Calculated properties

* a-InGaZnO4 (cooling rate 270 K/ps), In atom (bonded to 6 O; 2.29 Å from the defect) at an O vacancy (charge +2; the missing O was bonded to 1 In, 1 Ga and 2 Zn; nearest metals Zn at 1.6 Å, In at 2.3 Å, Zn at 2.3 Å, Ga at 2.7 Å and In at 3.4 Å): r2SCAN (remark: such values missed their lab check, which had only other elements; a learned potential made the glass) ¹¹⁵In quadrupolar coupling constant C_Q -83 MHz, EFG tensor asymmetry 0.77